bare Si(100), with buckled dimers (p(2×2)), Cl atom (bonded to Si of the surface; one of 2 alike) of intact adsorbed InCl3, coverage 0.85 per nm² / PBEsol ΔSCF on r2SCAN+rVV10 geometries (remark: not checked against measurements; partly dissociated, with a bond stretched by over 18%; at best metastable, as a reacted form is lower) / ΔEB(Cl 2p3/2) relative to In-bonded Cl in InCl₃ gas -1.90 eV
wet-etch step in which HF and H₃O⁺ in water jointly break the Y-O bond of the Y₂O₃ cluster model YCl₂(H₂O)-OY(OH)₂(H₂O), 3 more waters included explicitly, 1 mol dm⁻³ etchant with its components already associated, metal first takes up the new ligand / ωB97M-V/SMD//B3LYP-D4 (remark: this method missed its lab check; the change with temperature is unreliable; the metal has fewer neighbors than in many solids, so may react far more easily than its film; the metal may hold too few waters; ωB97M-V's barriers on metals are below measured ones; forms with a further bridge, which can be much lower, were left out) / Gibbs free energy barrier at 80 °C (largest rise from the reactants or any preceding minimum) 63.0 kJ/mol / log10(k_Eyring/s⁻¹) per bond at 80 °C with 1 mol/L pre-associated etchant 3.5
α-aluminium oxide, vacancy-germanium pair (V_Al–Ge_Al), charge +1, spin 3/2, about C3 symmetry, nucleus: Al with 6 O at 1.84 to 1.99 Å, 1.87 Å from the atom with the most spin, mean of 3 alike / r2SCAN on HSE06 geometries (remark: a state with opposed spins is lower; the ground state is unsure; the isotropic part lacks core polarization) / ²⁷Al Fermi contact coupling A_iso -6.56 MHz / ²⁷Al anisotropic hyperfine constant b (A∥ = a + 2b) 0.36 MHz
aqueous conversion of [Ce(C2O4)(H2O)6]⁺ (dodecahedral, doublet, ligand bound by 2 carboxyl O) to [Ce(C2O4)(H2O)5]⁺ (capped trigonal prismatic, doublet, ligand bound by 2 carboxyl O), balanced by liquid water; ligand, in any protonation state: oxalate / r2SCAN-D4/SMD//B3LYP-D4 with no outer waters (remark: not checked against measurements; Ce's f orbital was held fixed, which can move it by several kJ/mol) / standard Gibbs energy difference (products − reactants) at 25 °C 5.2 kJ/mol
ruthenium monosilicide (space group Pm-3m), F trapped at a vacancy of Si, F coordination: 8 Ru + 6 Si, incl. E_f of the Si vacancy, μ_F from F₂(g), μ_Si from elemental Si / r2SCAN (remark: not checked against measurements) / heat of solution without zero-point correction -0.20 eV / dissolution energy including zero-point vibrational energy -0.20 eV
low-density amorphous InGaZnO₄ (5.53 g/cm³), In atom (with a share of the trapped electrons; neighbours O at 2.16, 2.23, 2.28 and 2.42 Å; nearest metal In at 2.86 Å; 3.99 Å from the defect) at interstitial H (charge -1; as a hydroxyl; nearest metals Zn at 2.5 Å, Zn at 2.5 Å, In at 2.6 Å, Ga at 2.7 Å and Ga at 2.9 Å) / HSE06 ΔSCF on r2SCAN geometries (remark: not checked against measurements; a learned potential made the glass; metals trap two of the electrons, and in HSE06 such forms are almost never as stable as charge +1; without the cell's charged background, about 0.2 eV higher per unit of positive charge) / ΔEB(In 3d) with respect to the pristine-film In average 0.08 eV
gaseous AlCl2(OSiMe3), name: dichloro(trimethylsiloxo)aluminium / ωB97M-V//ωB97X-D3(BJ) / C 2p weight in the hole orbital created by vertical ionization 56 % / O 2p weight in the hole orbital created by vertical ionization 20 % / Si 3p weight in the hole orbital created by vertical ionization 9 % / H 1s weight in the hole orbital created by vertical ionization 6 % / √⟨r²⟩ of the orbital emptied upon vertical ionization 2.0 Å
polar orthorhombic (Pca21) Hf0.5Zr0.5O2 with Ga on 6.25% of the cation sites and compensating vacancies on 1.56% of the O sites, (111) film at 0% biaxial strain, one quasi-random Hf15Zr15Ga2O63 cell, uniform polarization reversal with oxygen crossing the cation planes, through Pbcm / HSE06 on r2SCAN+rVV10 geometries (remark: not checked against measurements) / ferroelectric switching barrier 170.3 meV per formula unit
tritantalum pentanitride (space group Cmcm), niobium replacing tantalum, 8f position, CN = 6 (N), average neighbour distance 2.09 Å / DD-RSH-CAM (remark: a lower state may be missing) / stable dopant charge state q (the only one) 0.00 e
hydrogenated amorphous carbon with 36 atomic percent hydrogen (simulated as C₉₆H₅₄), reaction C=C + H2O → C(OH)-CH of one molecule with one C=C bond, at one 1.37 Å bond picked for a low product, with the attacked C bonded to 1 H and 2 C, and the double bond's other C to 3 C at angles of 108° and 127° to the bond / r2SCAN+rVV10 (remark: this method missed its lab check on reaction energies; the glass is a bond-switching model) / reaction free energy (25 °C, 1 bar of each gas) -0.29 eV / reaction free energy (400 °C, 1 bar of each gas) 0.37 eV / reaction free energy (900 °C, 1 bar of each gas) 1.23 eV
3C-SiC (F-43m) with In on 1.56% of the C sites (7.6×10²⁰ cm⁻³), periodic array of neutral dopants, at the undoped r2SCAN lattice, no spin-orbit coupling / r2SCAN (remark: not checked against measurements) / doping-induced shift ΔE of the lowest sublevel of the split CB edge for minority-spin electrons -0.131 eV / share of the minority-spin CBM spectral weight carried by the lowest split level 31 % / energy shift on doping of the second-lowest component of the split conduction band minimum in the minority-spin channel 0.082 eV / CBM spectral weight in the second lowest of its split levels (minority spin) 65 %
clean Cu(111), O atom (bonded to 3 Cu of the surface) of adsorbed atomic O, θ = 1.14 nm⁻² / r2SCAN on r2SCAN+rVV10 geometries / ground-state partial charge on O from Bader analysis -0.97 e / Bader charge on core-ionised O, counting the hole's positive charge -0.72 e / Bader electrons gained by the adsorbate upon core-hole creation (overestimates the charge transfer) 0.76